{"formula": "vacant O site near the boundary between non-crystalline ZrO2 and non-crystalline Al2O3", "case": "0.1 Å into the amorphous Al2O3 from interface 1", "xc": "DFT-HSE06", "remark": "one site in one model; shallow levels aren't counted; the defect moves or rebonds away from this site; a lower structure may be missing", "stable charge with the Fermi level at the VBM of amorphous ZrO2 [e]": 2, "stable charge with the Fermi level at the CBM of amorphous ZrO2 [e]": -1}